anhydrite (calcium sulfate), holes
functional: HSE06 with spin–orbit coupling
(PF/τ)_max (300 K): 16 ×10¹⁰ W/(m K² s)
(PF/τ)_max (600 K): 32 ×10¹⁰ W/(m K² s)
(PF/τ)_max (900 K): 38 ×10¹⁰ W/(m K² s)

NiMnCr<sub>2</sub>O<sub>6</sub> (#146)
functional: r2SCAN+U
average frequency weighted by the Ni partial VDOS: 229 cm-1
average frequency weighted by the Mn partial VDOS: 346 cm-1
average frequency weighted by the Cr partial VDOS: 323 cm-1
average frequency weighted by the O partial VDOS: 491 cm-1

CuBSeS (#24), holes
functional: HSE06 with spin–orbit coupling
Seebeck coefficient (1e+18 cm⁻³ doping, 900 K): 734 μV/K
Seebeck coefficient (1e+19 cm⁻³ doping, 900 K): 537 μV/K
Seebeck coefficient (1e+20 cm⁻³ doping, 900 K): 345 μV/K
Seebeck coefficient (1e+21 cm⁻³ doping, 900 K): 176 μV/K

KNiPS<sub>4</sub> (#136), calculated at 300 K
functional: r2SCAN+rVV10
lattice thermal conductivity: 1.3 W m-1 K-1
phonon thermal conductivity of the isotopically pure crystal: 1.3 W m-1 K-1
κ<sub>L</sub> at 100 nm grain size: 1.2 W m-1 K-1
lattice thermal diffusivity (D<sub>lat</sub>): 0.91 mm²/s
constant-volume heat capacity: 1.39 MJ/(m³ K)
heat-capacity-weighted anharmonic linewidth (% of frequency): 4.7